Computed values

DFT-r2SCAN gives the Ti2GaGeC(10-2) surface (space group No. 11) an E_vac − EF of 4.39 eV.

DFT-PBEsol predicts that the A15 Mo3Ir(321) surface has an E_vac − EF of 4.39 eV.

DFT-r2SCAN gives the Na14Tl(201) surface (space group No. 136) an E_vac − EF of 2.62 eV.

DFT-r2SCAN gives the SrPdSi(201) surface (space group No. 198) an E_vac − EF of 3.54 eV.